Simulation summary

r2SCAN+D3(BJ) predicts that monoclinic ordered InSe0.5S0.5 [#8] (-2% uniaxial strain along [010]) has a cell parameter a of 11.61 angstrom, a lattice constant b of 3.944 angstrom, a mass density of 5.573 g cm⁻³, a mean NN distance of 2.589 angstrom, a shortest Se nearest-neighbour distance of 2.663 angstrom and a longest Se bond length in the first coordination shell of 2.672 angstrom.